Computed values

Q: What does harmonic transition-state theory on optB88-vdW//rev-vdW-DF2 give for the dissociation of adsorbed CH<sub>3</sub>CH(CH<sub>3</sub>)OH into adsorbed CH<sub>3</sub>C(CH<sub>3</sub>)OH and H on I-precovered Mo(110) (5.3 I atoms per nm²) (slab cell with a surface area of 1.12 nm²) (remark: the same calculation in rev-vdW-DF2 missed its lab check on clean surfaces' barriers; the layer rearranges into a higher form than its reference, and a lower one may exist; may be too fast, as any rise to the separated fragments isn't counted)?
A: The log10 of the rate constant of the forward reaction in s⁻¹ at 200 °C is -5.1, the log10 of the rate constant of the forward reaction in s⁻¹ at 300 °C is -2.1, the log10 of the rate constant of the forward reaction in s⁻¹ at 400 °C is 0.1 and the log10 γ (reaction probability per gas-phase collision with the surface, no blocking by the layer, 300 °C) is -12.5.

Task: estimate the harmonic transition-state theory on RPBE//rev-vdW-DF2 result for the reaction Ru(C6H6)(chd)* + O* → Ru(cyclo[CCHCHCHCHCH])(chd)* + OH* on Ru(10-15) precovered with 5.9 O per nm² (1.69 nm² cell, chd: 1,3-cyclohexadiene) (remark: the layer rearranges into a higher form than its reference, and a lower one may exist; an adsorbate's ring lies on the surface, and has nearly left its metal; the search may have missed a lower arrangement of the layer; may be too fast, as any rise to the separated fragments isn't counted).
Answer: log10 of the forward rate constant in site⁻¹ s⁻¹ at 200 °C and unit coverages 0.7, log10 of the forward rate constant in site⁻¹ s⁻¹ at 300 °C and unit coverages 2.9 and log10 of the forward rate constant in site⁻¹ s⁻¹ at 400 °C and unit coverages 4.5

Task: estimate the harmonic transition-state theory on optB88-vdW//rev-vdW-DF2 result for the loss of one H atom from adsorbed H<sub>2</sub>O to the Rh(111) surface, leaving OH* and H*, at a CH<sub>2</sub>CHCH<sub>2</sub> precoverage of 3.0 per nm² (slab cell with a surface area of 1.01 nm²) (remark: the same calculation in rev-vdW-DF2 missed its lab check on clean surfaces' barriers).
Answer: log10 of the rate constant of the forward reaction in s⁻¹ at 200 °C 4.9, log10 of the rate constant of the forward reaction in s⁻¹ at 300 °C 6.0, log10 of the rate constant of the forward reaction in s⁻¹ at 400 °C 6.8, log10 of the reverse rate coefficient in s⁻¹ per surface site at 300 °C, for unit coverages of the reacting species 6.8 and log10 γ (reaction probability per gas-phase collision with the surface, no blocking by the layer, 300 °C) -5.2

Task: estimate the harmonic transition-state theory on rev-vdW-DF2 result for O<sub>3</sub>(ads) → O<sub>2</sub>(ads) + O(ads) on Ir(211) at an O precoverage of 9.1 nm⁻² (slab cell with a surface area of 1.09 nm²) (remark: this method missed its lab check on clean surfaces' barriers; the layer rearranges into a higher form than its reference, and a lower one may exist; an adsorbed state may be short-lived; it may split as it lands; the layer has a lower arrangement that the search missed; the search may have missed a lower arrangement of the layer; no saddle, as the path falls straight to the products).
Answer: log10 of the rate constant of the forward reaction in s⁻¹ at 200 °C 10.0, log10 of the rate constant of the forward reaction in s⁻¹ at 300 °C 10.3 and log10 of the rate constant of the forward reaction in s⁻¹ at 400 °C 10.6